| Compound | System | Method | Shortest centre–ligand Se–Br bond distance [Å] | Maximum centre-to-ligand Se–Br distance [Å] | Br-Se-Br bond angle (min.) [deg] | Maximum Br–Se–Br valence angle [deg] |
|---|---|---|---|---|---|---|
| gaseous SeBr3⁻ | singlet, anion of: selenium tribromide | ωB97X-D3(BJ) | 2.314 | 2.575 | 93 | 174 |